First-principles data

When tetragonal FePt<sub>2</sub>Li in P4/mmm, no. 123 (in the FePt<sub>2</sub>Ni lattice) is calculated with rSCAN, the electronic DOS in a window of about ±0.2 eV centered on the Fermi energy is 0.580 states/eV per atom, the ⟨v<sub>F</sub>⟩ is 4.702 10⁵ m/s, the spin polarization near the Fermi level is -47.49 % and the largest local magnetic moment (spin contribution) is 3.330 Bohr magnetons. We ran LDA on tetragonal PtZnAl<sub>4</sub> in I422, no. 97 (uniaxial strain ∥ [001]: +0.8%) and found that its electronic DOS in a window of about ±0.2 eV centered on the Fermi energy is 0.352 states/eV per atom, its ΔE vs. the undeformed cell is 0.549 meV atom⁻¹ and its σ (uniaxial, tension positive) is 1.241 GPa. We ran WC on InFeNP in Pmm2 and found that its electronic DOS in a window of about ±0.2 eV centered on the Fermi energy is 0.492 states/eV per atom. We ran revTPSS on hexagonal IrCuAl<sub>6</sub> in P-6m2, no. 187 and found that its electronic DOS in a window of about ±0.2 eV centered on the Fermi energy is 0.320 states/eV per atom. When trigonal MoReS<sub>3</sub>Se in P3m1, no. 156 is calculated with PBE, the electronic DOS in a window of about ±0.2 eV centered on the Fermi energy is 0.408 states/eV per atom. When hexagonal CoAg in P-6m2, no. 187 is calculated with PBEsol, the electronic DOS in a window of about ±0.2 eV centered on the Fermi energy is 1.144 states/eV per atom, the ⟨v<sub>F</sub>⟩ is 3.054 10⁵ m/s, the spin polarization near the Fermi level is -73.28 % and the largest local magnetic moment (spin contribution) is 1.809 Bohr magnetons. We ran PBE on hexagonal ReB<sub>2</sub> in P6<sub>3</sub>/mmc, no. 194 and found that its electronic DOS in a window of about ±0.2 eV centered on the Fermi energy is 0.214 states/eV per atom. When tetragonal Ag<sub>2</sub>Cu<sub>2</sub>Al<sub>3</sub> in I4mm, no. 107 (-0.5% (001) biaxial strain) is calculated with PBEsol, the electronic DOS in a window of about ±0.2 eV centered on the Fermi energy is 0.205 states/eV per atom, the ΔE vs. the undeformed cell is 0.232 meV atom⁻¹ and the average in-plane stress (tensile positive) is -0.473 GPa. When Sn3Ge3Si4 in Imm2 is calculated with SCAN, the electronic DOS in a window of about ±0.2 eV centered on the Fermi energy is 0.062 states/eV per atom. When AuGaTe2 in R-3m is calculated with PW91, the electronic DOS in a window of about ±0.2 eV centered on the Fermi energy is 0.523 states/eV per atom and the ⟨v<sub>F</sub>⟩ is 8.290 10⁵ m/s. When Zr3CN in R3c (+2% biaxial strain in the (10-10) plane, other dimensions held) is calculated with PBEsol, the electronic DOS in a window of about ±0.2 eV centered on the Fermi energy is 0.782 states/eV per atom. When tetragonal SnSb in P4/mmm, no. 123 is calculated with LAK, the electronic DOS in a window of about ±0.2 eV centered on the Fermi energy is 0.570 states/eV per atom. When orthorhombic VW<sub>4</sub> in Fmmm, no. 69 is calculated with r2SCAN+rVV10, the electronic DOS in a window of about ±0.2 eV centered on the Fermi energy is 0.433 states/eV per atom. We ran r2SCAN on LiTi3O4 in Cmmm (at 15 GPa) and found that its electronic DOS in a window of about ±0.2 eV centered on the Fermi energy is 0.387 states/eV per atom. When InAuAl2P4 in Pmm2 (-2.4% uniaxial strain along [010], other dimensions held) is calculated with PBE, the electronic DOS in a window of about ±0.2 eV centered on the Fermi energy is 0.306 states/eV per atom. When L12 Ni3Fe in Pm-3m is calculated with PBE, the electronic DOS in a window of about ±0.2 eV centered on the Fermi energy is 0.699 states/eV per atom, the ⟨v<sub>F</sub>⟩ is 3.444 10⁵ m/s, the spin polarization near the Fermi level is -58.96 % and the largest local magnetic moment (spin contribution) is 2.809 Bohr magnetons. Measurements on it find an ordered moment of 3 μB (for Fe, ordered alloy, approximate value, neutron scattering). We ran PBE on orthorhombic B<sub>2</sub>Al<sub>3</sub>AsSb<sub>4</sub> in Imm2, no. 44 (remark: doubtful) and found that its electronic DOS in a window of about ±0.2 eV centered on the Fermi energy is 0.057 states/eV per atom. When MgTiCo6C2 in P4/mmm (under uniaxial strain of -1% in the [100] direction) is calculated with PBE (remark: doubtful: the average over energy may be far from the value at the Fermi level itself, and can even change the other way), the electronic DOS in a window of about ±0.2 eV centered on the Fermi energy is 0.444 states/eV per atom. We ran r2SCAN on orthorhombic TaWRe in Amm2, no. 38 and found that its electronic DOS in a window of about ±0.2 eV centered on the Fermi energy is 0.449 states/eV per atom. When hexagonal InBN<sub>2</sub> in P-6m2, no. 187 is calculated with r2SCAN, the electronic DOS in a window of about ±0.2 eV centered on the Fermi energy is 0.121 states/eV per atom. When orthorhombic AlSi<sub>2</sub>O<sub>6</sub> in C222, no. 21 is calculated with PBEsol, the electronic DOS in a window of about ±0.2 eV centered on the Fermi energy is 0.690 states/eV per atom. When orthorhombic Ga<sub>4</sub>As<sub>3</sub>Bi in Pmm2, no. 25 (-1.5% (001) biaxial strain) is calculated with PBEsol, the electronic DOS in a window of about ±0.2 eV centered on the Fermi energy is 0.026 states/eV per atom, the ΔE vs. the undeformed cell is 3.669 meV atom⁻¹ and the average in-plane stress (tensile positive) is -1.523 GPa. We ran r2SCAN on trigonal CoAg<sub>2</sub>Cu<sub>5</sub> in P3m1, no. 156 (uniaxial strain ∥ [1-100]: -2.25%) and found that its electronic DOS in a window of about ±0.2 eV centered on the Fermi energy is 0.391 states/eV per atom, its spin polarization near the Fermi level is -27.79 % and its largest local magnetic moment (spin contribution) is 2.012 Bohr magnetons. When cubic PbTe in Pm-3m, no. 221 is calculated with r2SCAN+rVV10, the electronic DOS in a window of about ±0.2 eV centered on the Fermi energy is 0.537 states/eV per atom, the ⟨v<sub>F</sub>⟩ is 5.975 10⁵ m/s and the energy relative to the rock-salt phase is 253.9 meV atom⁻¹.